First-principles data

rhombohedral Bi2Te3 (space group R-3m), Bi migration by the vacancy mechanism, charge: 3, path: the easiest / HSE06 on a learned potential's paths / migration barrier: 1.27 eV
tetragonal TiO2 (space group P4_2/mnm), interstitial Sb diffusion, rutile, +5 charge state / r²SCAN (remark: r2SCAN's barrier changed by -0.58 eV from the smaller supercell to the larger, so it may not be converged in the cell's size) / migration barrier (within the (0 0 1) plane): 1.58 eV / upper bound on the migration barrier (in all three dimensions): 2.09 eV
ZrO2, Zr migration by the vacancy mechanism, monoclinic, charge -4 / RPA+ on HSE06's orbitals (remark: not checked against measurements) / migration barrier (one hop, over the shortest distance, 3.35 Å): 2.13 eV
tetragonal HfSiO4 (space group I4_1/amd), interstitial Zn diffusion, zircon-type, neutral / HSE / migration barrier (along [0 0 1]): 0.69 eV
In7GaO12 (space group C2/c), O migration by the vacancy mechanism, charge: -2, path: the easiest / HSE06 on a learned potential's paths / migration barrier: 0.99 eV
C, W migration by the interstitial mechanism, diamond-cubic, charge 0 / r²SCAN / migration barrier (in all three dimensions): 4.09 eV
WSe2 (space group P63/mmc), O migration by the interstitial mechanism, bulk 2H, charge 0 / HSE / migration barrier (within the (0 0 1) plane): 1.78 eV
Si, As migration by the interstitial mechanism, diamond-cubic, charge -1 / RPA+ on r²SCAN's orbitals (remark: r2SCAN's gap at that k-point is only 0.25 eV in one structure, and the RPA is unsure at small gaps) / migration barrier (in all three dimensions): 0.57 eV
monoclinic Al2O3 (space group C2/m), diffusion of the N(O)-Vac(O) complex, θ-phase, +1 charge state / r²SCAN / migration barrier (along [0 1 0]): 2.97 eV / top of the highest hop in which the guest moves: 2.57 eV / upper bound on the migration barrier (within the (1 0 0) plane): 3.48 eV / upper bound on the migration barrier (in all three dimensions): 3.68 eV
orthorhombic HfO2 (space group Pca2_1), interstitial Mg diffusion, polar orthorhombic, +2 charge state / HSE / migration barrier (along [0 0 1]): 2.41 eV
SrTiO3, interstitial F diffusion, tetragonal, -1 charge state / RPA+ on HSE06's orbitals (remark: this method missed its lab check) / migration barrier (within the (1 1 0) plane): 0.96 eV
cubic SiC (space group F-43m), interstitial Sb diffusion, 3C, +3 charge state / HSE (remark: r2SCAN's barrier changed by -0.59 eV from the smaller supercell to the larger, so it may not be converged in the cell's size; In r2SCAN a form with the displaced host atom further from the guest, or the host further rearranged, lies up to 0.5 eV below the lowest compact form) / migration barrier (in all three dimensions): 3.59 eV
ZnAl2O4 spinel (space group Fd-3m), Zn migration by the interstitial mechanism, charge: 2, path: the easiest / r²SCAN on a learned potential's paths / migration barrier: 0.31 eV
rhombohedral LaAlO3 (space group R-3c), interstitial Zr diffusion, rhombohedral, +4 charge state / r²SCAN (remark: In r2SCAN a form with the displaced host atom further from the guest, or the host further rearranged, lies up to 0.5 eV below the lowest compact form) / migration barrier (in all three dimensions): 3.02 eV
L12 Fe3Ge, Fe vacancy migration, path: the easiest / r²SCAN on a learned potential's paths / migration barrier: 1.11 eV
ZnTe, diffusion of the Ga(Zn)-Vac(Zn) complex, zinc-blende, -1 charge state / RPA+ on r²SCAN's orbitals (remark: this method missed its lab check) / migration barrier (in all three dimensions): 1.66 eV